DFT results

Within rev-vdW-DF2, the band of the Si-H stretch of SiH bonded to three Si (one mode per cell) at the reacting site before the step Si-H* + HfCl4 → Si-Cl* + HfHCl3 on H/Si(100)-(2×1) at 1 ML coverage (one H on each dimerized Si) (1.2 nm² surface cell) is found to have a harmonic wavenumber of 2081 cm-1.

Within r2SCAN+rVV10, the band of the bend of OH bonded to Si (mixed with the skeletal bend at CH bonded to two C and Hf; Si-O stretch of OH bonded to Si; the lower in wavenumber of 2 such; one mode per cell) at the reacting site after the step O-H* + Hf(MeCp)2Me(OMe) → O-Hf(MeCp)2(OMe)* + CH4 on alpha-cristobalite SiO2 (101) surface carrying 4.9 × 10¹⁴ single silanols/cm² (1.6 nm² surface cell) (remark: such values missed their lab check in r2SCAN+rVV10; the product may have lower forms) is found to have a harmonic wavenumber of 874 cm-1.